alpha-aluminum fluoride (R-3c), interstitial Na atom (Na_i) by DFT-r2SCAN (remark: this charge state isn't settled) -> shortest Na–F bond length, q = 0 2.14 Å
cubic calcium fluoride, Na replacing Ca (Na_Ca) by DFT-r2SCAN -> shortest Na–F bond length, q = 0 2.26 Å, off-center distance of the Na dopant, charge state 0 0.23 Å
rhombohedral YOF (R-3m), interstitial Na by DFT-HSE06 (remark: this charge state isn't settled) -> shortest Na–F bond length, q = -1 2.25 Å